DFT results

Q: What does r2SCAN+rVV10 give for C2H2ClN3 (Pca21)?
A: The C 2p PDOS per atom integrated over occupied states is 2.3, the occupied C 2p band center relative to the valence band maximum is -4.92 eV, the H 1s PDOS per atom integrated over occupied states is 0.6, the occupied H 1s band center relative to the valence band maximum is -7.03 eV, the N 2p PDOS per atom integrated over occupied states is 3.5 and the occupied N 2p band center relative to the valence band maximum is -4.05 eV.

Q: What does r²SCAN give for Ca5PuS6 (C2/m)?
A: The Pu 6d PDOS per atom integrated over occupied states is 2.0, the Pu 5f PDOS per atom integrated over occupied states is 5.7, the occupied Pu 5f band center relative to the Fermi level is -0.83 eV, the S 3p PDOS per atom integrated over occupied states is 5.2 and the occupied S 3p band center relative to the Fermi level is -4.43 eV.

Task: estimate the r2SCAN+rVV10 result for C19H12CoN4O4 (Cc).
Answer: Co 3d PDOS per atom integrated over occupied states 7.2, occupied Co 3d band center relative to the valence band maximum -2.04 eV, C 2p PDOS per atom integrated over occupied states 2.5, occupied C 2p band center relative to the valence band maximum -5.81 eV, O 2p PDOS per atom integrated over occupied states 4.7 and occupied O 2p band center relative to the valence band maximum -4.01 eV

Task: estimate the r2SCAN+rVV10 result for Sb3AsS6 (Pmc21).
Answer: S 3p PDOS per atom integrated over occupied states 4.5 and occupied S 3p band center relative to the valence band maximum -2.70 eV